* intermetallic Hf$_2$RuCu in Fm$\bar{3}$m, #225: HLE17 DOS near E$_F$ (about ±0.2 eV) 0.798 states/eV per atom, average v$_F$ 3.485 10⁵ m/s